r2SCAN+rVV10 run on Mo(110) (clean surface), tris(tert-butoxy)(hydroxy)silane adsorbed on a full inhibitor layer of (dimethylamino)trimethylsilane (bound by SiMe3(NMe2) → SiC5H14N* + ½ H2; 2.0 per nm²), less one molecule per cell,, slab cell with a surface area of 1.54 nm² finished: minimum O(molecule)–Mo(surface) distance = 2.39 angstrom, elevation of the precursor's Si above the highest non-hydrogen atom of the undisturbed layer = -0.8 angstrom, total Bader charge of the adsorbed molecule = -0.14 e